First-principles data

the first transition state of H2O2-mediated Ga-O bond cleavage in the Ga2O3 cluster model GaCl2(H2O)-OGa(OH)2(H2O) in water, keeping the O-O bond of H2O2 intact (3 further explicit waters, etchant at 1 mol/L, a path on which the metal first binds the new group; at this point: Ga-O forms and H transfer) was studied in ωB97M-V/SMD//B3LYP-D4, where its Ga-O Wiberg bond order (bond to the leaving group) equals 0.49, its intrinsic atomic orbital partial charge on the central gallium atom equals 1.04 e, its q_IAO(leaving O) equals -0.81 e and its Wiberg index of the developing Ga···O bond equals 0.29. transition state 2 of the aqueous-phase Ga(OH)2(H2O)-OGa(OH)2(H2O) + H3PO4 reaction (Ga–O scission, cluster model of Ga2O3) (3 further explicit waters, etchant at 1 mol/L, a path on which the metal first binds the new group; at this point: Ga-O breaks) was studied in ωB97M-V/SMD//B3LYP-D4, where its Ga-O Wiberg bond order (bond to the leaving group) equals 0.13.